Computed values

r2SCAN+rVV10 run on RbNbO3 (space group P4/mbm) finished: K0 = 109 GPa
DD-RSH-CAM with spin-orbit coupling run on BaBe2(BO3)2 (space group Fddd) finished: theoretical E_gap = 9.68 eV
PBE run on rock-salt LaN (space group Fm-3m) finished: modulus of rigidity = 67 GPa, tensile modulus = 171 GPa
PBE run on D03 Fe3Ga finished: E_form = -0.09 eV per atom
HSE06 run on Cs2CuInCl6 (space group I4/mmm) finished: theoretical E_gap = 0.98 eV
r2SCAN+U run on MnMo2O4 (manganese molybdenum oxide) (space group R-3m) (remark: the magnetic order is undecided) finished: largest atom-resolved magnetic moment = 4.06 μ_B, magnetisation μ0M = 0.27 T, energetic preference for ferromagnetism over the lowest-lying alternative ordering = -135.3 meV per magnetic atom
r2SCAN+D4 run on SiH4F2·H2O (space group P21) finished: E_form = -1.04 eV per atom
r2SCAN+rVV10 run on AlRhO2(OH)2 (space group Pm) finished: calculated density = 5.35 g/cm3, energy relative to the most stable decomposition products = 49 meV/atom, cohesive energy = 4.96 eV per atom
r2SCAN run on LaOs4Sb12 (space group Im-3) finished: volume per atom = 24.2 Å^3/atom
r2SCAN run on double perovskite LiBa2ReO6 (space group Fm-3m) finished: total magnetic moment per atom = 0.00 μB/atom
r2SCAN+rVV10 run on SrPtAl3 intermetallic (space group I4mm) finished: theoretical E_gap = 0.00 eV
r2SCAN run on NaCu4TeSe3 (space group P-6m2) finished: total magnetic moment per atom = 0.00 μB/atom
r2SCAN+rVV10 run on BaCu2O2Br (space group I4/m) finished: E_form = -1.48 eV per atom
r2SCAN run on EuYbPCl (space group P-3m1) (remark: the magnetic order is undecided) finished: largest atom-resolved magnetic moment = 6.79 μ_B, magnetisation μ0M = 0.79 T, absolute spin polarisation at the Fermi level = 76 %, energetic preference for ferromagnetism over the lowest-lying alternative ordering = 0.0 meV per magnetic atom
r2SCAN run on Ce3Pt2Sn3 intermetallic (space group Cmcm) finished: E_form = -1.02 eV per atom
PBE run on Hf3GeO8 (space group I-42m) finished: total magnetic moment per atom = 0.00 μB/atom